When Li4SrCaNb4O14 [Amm2] is calculated with r2SCAN+rVV10 (remark: doubtful: it includes the strain energy of another functional's geometry), the energy of mixing ΔE_mix (reference states: Li2SrNb2O7 and Li2CaNb2O7, both in space group Cmcm) is 2.824 meV/atom.
We ran r2SCAN on the (010) surface of Mg3NiC4 [Immm] (6.5 Å film) and found that its D(E) averaged from about 0.2 eV below to about 0.2 eV above E_F is 0.442 states/eV per atom.
When Mo substituting for Nb (site 2 of 2) in NbSiC2 [P3m1] (1 in 8) is calculated with r2SCAN+D3(BJ)-ATM, the substitution energy is 0.87 eV.
We ran LDA on the (11-20) surface of Sn2AsI [R-3m] (8.5 Å film) and found that its surface energy γ is 0.44 J/m2.